DFT results

Crystal; System; Functional; Mean length of the stretching bonds [Å]; Cartesian force constant between the bond's two atoms (along the bond) [eV/Å²]
hydroxylated α-cristobalite SiO2(101) (single silanols, 4.9 OH/nm²); "band of the Si-O stretch of OH bonded to Si (2 modes per cell) at the reacting site before the step O-Ru(EtCp)* + N2H4 → O-Ru(NHNH2)* + EtCpH (earlier: Ru(EtCp)(dmpd) binds at O-H and loses dmpd as Hdmpd; dmpd = 2,4-dimethylpentadienyl), supercell cross-section 1.6 nm²"; r2SCAN+rVV10; 1.629; 26.2